Calculated properties

perovskite SrTiO3 with 2 Sr replaced by Ba and 2 Ti by Hf in a supercell of 8 formula units (Cc structure, single quasi-random supercell, no applied stress, pseudo-cubic axes a, b, c from shortest to longest) was studied in PBEsol on r2SCAN+rVV10 geometries (remark: not checked against measurements), where its mean Born dynamical charge of titanium in the a direction equals 6.41 e, its site-averaged b-axis Born effective charge of titanium equals 6.41 e, its Born effective charge along c averaged over all Ti ions equals 5.98 e, its mean Born dynamical charge of hafnium in the a direction equals 6.54 e, its site-averaged b-axis Born effective charge of hafnium equals 6.54 e and its Born effective charge along c averaged over all Hf ions equals 5.83 e.